Computed values

crystal; symmetry; case; functional; remark; result
sapphire (aluminum(III) oxide); -; Ag at an interstitial site, charge +2, spin 1/2, about Ci symmetry, nucleus: Al with 6 O at 1.82 to 1.99 Å, 3.71 Å from the atom with the most spin, mean of 2 alike; DD-PBE0 on HSE06 geometries; -; "quadrupole coupling eQVzz/h of ²⁷Al -3.03 MHz; net spin on the atom (in its Voronoi cell) 0.002 electrons"
monoclinic hafnium(IV) oxide; No. 14; Nb-Zr pair (Nb_Hf–Zr_Hf), charge -1, spin 1, about C1 symmetry, nucleus: O with 1 Zr at 1.99 Å, 1 Hf at 2.07 Å and 1 Nb at 2.12 Å, 2.12 Å from the atom with the most spin; PBEsol on HSE06 geometries; -; "isotropic ¹⁷O hyperfine coupling a 3.92 MHz; axial ¹⁷O hyperfine coupling b (A∥ = a + 2b) -1.12 MHz; quadrupole coupling eQVzz/h of ¹⁷O -1.37 MHz; net spin on the atom (in its Voronoi cell) 0.074 electrons"
H-terminated Si(110) (initially one H per surface Si) with 0.8 H atoms per nm² replaced by F; -; recoil ejection of SiF from the surface, COM kick to SiF along the outward normal, E_recoil = 10.1 eV, 3 Si-Si bonds to slab, group's Si at depth 1.31 Å from topmost atom, A_cell = 1.25 nm², T = 0 K, one run; r2SCAN molecular dynamics; -; "kinetic energy of the SiF along the normal (at 8.34 fs) 9.12 eV; kinetic energy of the SiF along the normal (at 17.1 fs) 7.20 eV; kinetic energy of the SiF along the normal (at 27.6 fs) 5.02 eV; kinetic energy of the SiF along the normal (at 39.6 fs) 3.42 eV; kinetic energy of the SiF along the normal (at 53.1 fs) 2.38 eV; kinetic energy of the SiF along the normal (at 71.1 fs) 1.57 eV"
bixbyite In2O3; Ia-3; Mg on In's site, on the In site with 6 O neighbours at a mean 2.19 Å, net spin 1 μB at charge 0 and 0 μB at charge -1, in a metastable form at charge -1; HISS; "the same atoms are lower as another defect; such values missed their lab check"; "relaxation energy (charge 0, from the geometry of charge -1) 1.14 eV; Huang Rhys factor (charge 0, from the geometry of charge -1) 35; effective phonon energy (charge 0, along the 0/-1 configuration coordinate) 29 meV; relaxation energy (charge -1, from the geometry of charge 0) 1.57 eV; Huang Rhys factor (charge -1, from the geometry of charge 0) 39; effective phonon energy (charge -1, along the 0/-1 configuration coordinate) 37 meV"
(111) face of TiN with NH filling all positions of the missing next nitrogen layer; -; "Ti atom (in C9H21O3Ti; bonded to 3 O, and to N of the surface) of the adsorbed product of the step N-H* + Ti(OiPr)4 → N-Ti(OiPr)3* + iPrOH, adsorbed at a surface density of 1.08 × 10¹⁴ per cm²"; r2SCAN on r2SCAN+rVV10 geometries; "an idealized termination; the product may have lower forms"; "Bader charge of Ti (ground state) 2.16 e; Bader charge of Ti (with the core hole, counting its charge) 1.83 e; adsorbate's gain of Bader electrons with the core hole (which overstates the charge transfer) 1.15"
bond-breaking step Ir(CH2CHCH2)(CO)3* → Ir(CH2CHCH)(CO)3* + H* on hydrogen-precovered iridium (211), 5.5 H nm⁻²; -; in-plane cell area 1.82 nm²; rev-vdW-DF2; "this method missed its lab check on clean surfaces' barriers; it binds differently on the clean surface"; energy of the transition state less that on the clean surface, both relative to the gas 0.69 eV
Nb7B4C4; No. 71; r2SCAN-optimized geometry with lattice parameters a < b < c; LAK; -; "product ρλ of resistivity and mean free path (constant mean free path, along a) 14.0 ×10⁻¹⁶ Ω m²; product ρλ of resistivity and mean free path (constant mean free path, along b) 16.5 ×10⁻¹⁶ Ω m²; product ρλ of resistivity and mean free path (constant mean free path, along c) 59.4 ×10⁻¹⁶ Ω m²; product ρλ of resistivity and mean free path (constant mean free path, from the conductivity's mean over directions) 20.1 ×10⁻¹⁶ Ω m²"
clean Ru(0001); -; "surface Ru atom (bonded to 9 Ru, and to Cl of the adsorbate; level with the adsorbate-free surface's top heavy atom; one of 2 alike) beside intact adsorbed SiMe2Cl2, adsorbed at a surface density of 0.99 × 10¹⁴ per cm²"; r2SCAN on r2SCAN+rVV10 geometries; at best metastable, as a reacted form is lower; "Bader charge of Ru (ground state) 0.02 e; Bader charge of Ru (with the core hole, counting its charge) -0.25 e"
one H sitting in an O vacancy of amorphous In-Hf oxide having In:Hf = 5:1; -; -; DD-PBE0; "a learned potential made the glass; not checked against measurements; in r2SCAN it would probably ionise first at some sites"; "standard deviation over sites of the lowest single-hop barrier (charge +1, from H on metal to a hydroxyl) 0.33 eV; standard deviation over sites of the lowest single-hop barrier (charge +1, H moves among the metals) 0.43 eV"
(2×1)-reconstructed Ge(100) with one Cl on every dimer atom after Cl→F exchange of 4.7 per nm²; -; removal of one surface atom as GeF2(g), surface area of 1.28 nm² per cell; HSE06//r2SCAN+rVV10; "not checked against measurements; an upper bound"; removal energy (at the easiest site found, with any ligands taken from the surface) 2.33 eV
Ga-Zn-O in the amorphous phase (Ga:Zn at. ratio 1:1); -; "O atom (bonded to 3 Ga; 2.80 Å from the defect) at an O vacancy holding one H (charge -1; as H on metal; the missing O was bonded to 1 Ga and 3 Zn; nearest metals Ga at 1.8 Å, Zn at 2.6 Å, Zn at 2.6 Å, Zn at 2.7 Å and Ga at 2.8 Å)"; DFT (r2SCAN); "not checked against measurements; a learned potential made the glass; metals trap two of the electrons; includes a lasting rearrangement of the glass; without the cell's charged background, about 0.2 eV higher per unit of positive charge; with the core hole its sign may differ"; "initial-state O 1s binding-energy shift (relative to its element's mean in the defect-free film) 0.71 eV; initial-state O 1s binding-energy shift (relative to the same atom without the defect) 0.04 eV"
amorphous In-Ga-Zn oxide (In:Ga:Zn = 2:3:1); -; "Zn atom (neighbours O at 1.96, 1.99, 2.04 and 2.18 Å; nearest metal Ga at 2.85 Å; 5.02 Å from the defect) at an O vacancy (charge +1; the missing O was bonded to 1 In and 2 Ga; nearest metals In at 1.4 Å, Ga at 2.0 Å, Ga at 2.4 Å, In at 3.3 Å and Zn at 3.5 Å)"; HSE06 on r2SCAN geometries; "a learned potential made the glass; this form is never the stable one in HSE06"; "net s spin on the atom (in its PAW sphere) 0.001 electrons; net p spin on the atom (in its PAW sphere) 0.001 electrons; net d spin on the atom (in its PAW sphere) 0.001 electrons"